DFT results

Formula & System & Theory & Remark & Result \\
\hline
hydroxylated monoclinic ZrO2(-111), with 4.5 bridging OH per nm² & P atom (in C4H10O3P; bonded to 3 O and C) of reacted BuPO3H2 (split into C4H10O3P (on Zr) and H (on O)), coverage 0.75 per nm² & r²SCAN ΔSCF on r²SCAN+rVV10 geometries & not checked against measurements; other products may be lower & core-level P 2p3/2 binding-energy shift (relative to P bonded to 3 O and C in gaseous BuPO3H2) -1.44 eV; initial-state part of the P 2p3/2 shift (relative to P bonded to 3 O and C in gaseous BuPO3H2) -0.05 eV; final-state (screening) part of the P 2p3/2 shift (relative to P bonded to 3 O and C in gaseous BuPO3H2) -1.39 eV \\
amorphous Al2O3 with 7.2 OH per nm² & P atom (in Cl2P; bonded to 2 Cl, and to O of the surface) of reacted PCl3 (split into Cl2P (on O) and HCl (with H from the slab, with no bond to the surface)), coverage 0.90 per nm² & HSE06 ΔSCF on r²SCAN+rVV10 geometries & not checked against measurements; one small patch, and a learned potential made the glass; the surface is metastable, as it has a lower form; other products may be lower & P 2p3/2 XPS peak shift in binding energy, referenced to P with 3 bonded Cl neighbours in PCl₃ vapour -1.78 eV \\
bare NiSi(010), in the setting Pnma, whose b is the shortest axis & P atom (bonded to 3 H, and to Ni of the surface) of intact adsorbed PH3, coverage 0.89 per nm² & PBEsol ΔSCF on r²SCAN+rVV10 geometries & not checked against measurements; the thin slab distorts; the surface is metastable, as it has a lower form; at best metastable, as a reacted form is lower & work-function-corrected P 2p3/2 binding energy shift vs. P with 3 bonded H neighbours in PH₃ vapour (Φ of the adsorbate-free surface added) -1.52 eV \\
Ru(0001), with a quarter layer of O in hcp hollows (2×2) & P atom (in ClP; bonded to Cl, and to O and 2 Ru of the surface) of reacted PCl3 (split into ClP (on O and Ru) and 2 × Cl (on Ru)), coverage 0.99 per nm² & RPBE ΔSCF on r²SCAN+rVV10 geometries & not checked against measurements; other products may be lower & work-function-corrected P 2p3/2 binding energy shift vs. P with 3 bonded Cl neighbours in PCl₃ vapour (Φ of the adsorbate-free surface added) -4.18 eV \\
bare (111)-oriented copper surface & P atom (bonded to 4 Cu of the surface) of reacted PCl3 (split into P (on Cu) and 3 × Cl (on Cu)), adsorbate coverage of 1.14 per nm² & r²SCAN ΔSCF on r²SCAN+rVV10 geometries & not checked against measurements; other products may be lower & work-function-corrected P 2p3/2 binding energy shift vs. P with 3 bonded Cl neighbours in PCl₃ vapour (Φ of the adsorbate-free surface added) -7.26 eV; phosphorus 2p3/2 chemical shift (initial-state part, relative to phosphorus bonded to 3 Cl in PCl₃ vapour, after adding the work function of the surface without adsorbates) -3.10 eV; core-hole relaxation component of the phosphorus 2p3/2 binding energy shift relative to P bonded to 3 Cl in an isolated PCl₃ molecule, vacuum-aligned by adding the work function of the adsorbate-free slab -4.16 eV \\
(101) surface of α-cristobalite SiO₂ with a single-silanol density of 4.9 nm⁻² & P atom (in F4P; bonded to 4 F, and to O of the surface) of reacted PF5 (split into F4HOP (with OH from the slab, with no bond to the surface) and F (on Si)), adsorbate coverage of 0.61 per nm² & r²SCAN ΔSCF on r²SCAN+rVV10 geometries & not checked against measurements; other products may be lower & P 2p3/2 XPS peak shift in binding energy, referenced to P with 5 bonded F neighbours in PF₅ vapour -1.99 eV; P 2p3/2 CLS in the initial-state approximation, relative to P bonded to 5 F in an isolated PF₅ molecule -1.12 eV; P 2p3/2 core-level shift minus its initial-state part, relative to P bonded to 5 F in gas-phase PF₅ -0.87 eV \\
bare RuAl(110) & P atom (in HP; bonded to H, and to 2 Ru of the surface) of reacted PH3 (split into HP (on Ru) and 2 × H (on Ru)), coverage 1.00 per nm² & r²SCAN ΔSCF on r²SCAN+rVV10 geometries & not checked against measurements; other products may be lower & work-function-corrected P 2p3/2 binding energy shift vs. P with 3 bonded H neighbours in PH₃ vapour (Φ of the adsorbate-free surface added) -3.24 eV; phosphorus 2p3/2 chemical shift (initial-state part, relative to phosphorus bonded to 3 H in PH₃ vapour, after adding the work function of the surface without adsorbates) 1.30 eV; core-hole relaxation component of the phosphorus 2p3/2 binding energy shift relative to P bonded to 3 H in an isolated PH₃ molecule, vacuum-aligned by adding the work function of the adsorbate-free slab -4.54 eV \\
p(2×2) asymmetric-dimer reconstruction of clean Si(100) & P atom (bonded to 2 Si of the surface) of reacted PCl3 (split into P (on Si) and 3 × Cl (on Si)), adsorbate coverage of 0.85 per nm² & HSE06 ΔSCF on r²SCAN+rVV10 geometries & not checked against measurements; other products may be lower & P 2p3/2 XPS peak shift in binding energy, referenced to P with 3 bonded Cl neighbours in PCl₃ vapour -6.94 eV \\